Within DFT-PBEsol, CoOsV6 (Pm-3) is found to have a density of states within about 0.2 eV of the Fermi level of 0.862 states/eV per atom.